Task: estimate the HSE06 hybrid DFT result for O_{B} in TiMoB₄ (P6/mmm, No. 191) (substituted fraction x = 1/16).
Answer: substitutional energy 1.47 eV

Q: What does r2SCAN meta-GGA give for the (11-20) face of Ba₂PtPdGa₆ (R-3m, No. 166) (slab thickness = 6.5 Å)?
A: The calculated band-gap energy is 0.00 eV.